[DD-PBE0 on HSE06 geometries] wurtzite OZn [P6₃mc, hexagonal], Pt_Zn defect, charge +1, spin 1/2, about Cs symmetry, nucleus: Zn with 4 O at 1.95 to 2.03 Å, 3.07 Å from the atom with the most spin: quadrupole coupling eQVzz/h of ⁶⁷Zn = 18.9 MHz, net spin on the atom (in its Voronoi cell) = 0.000 electrons